Compound, Space group, Case, Theory, Formation energy [eV/atom]
Ag₄SiGeS₂Te₄, "Cm, #8", "SL with (m, n) = (1, 1)", DFT (r2SCAN), -0.16